compound	space group	method	volume per atom [Å3/atom]
Nb2InO6	C2/m	DFT-r2SCAN	13.5